M-phase (P21/c) HfO2 (001) film with 6 layers of metal ions and vacuum on both sides, 2×1 cell, bare, doped with 2 Sc for Hf and 1 O vacancy per 53 Å² cell, dopants in the outermost cation layer
functional: one-shot HSE06 on r2SCAN+rVV10 orbitals and geometries
remark: the same calculation in r2SCAN+rVV10 missed its lab check
segregation energy from the film's middle (negative if favorable): -0.861 eV per Sc

a free-standing (101) film of 6 cation layers cut from tetragonal (P42/nmc) Hf0.5Zr0.5O2, indexed on a 3.6 × 3.6 × 5.2 Å cell, Hf and Zr in alternate planes, bare, doped with 2 Sc for Hf and 1 O vacancy per 45 Å² cell, dopants in the outermost cation layer
functional: r2SCAN+rVV10
remark: this method missed its lab check; the doped film is only metastable; the doped film is only metastable with the dopants in the middle; includes a rearrangement of a face with the dopants in the middle
segregation energy from the film's middle (negative if favorable): -0.518 eV per Sc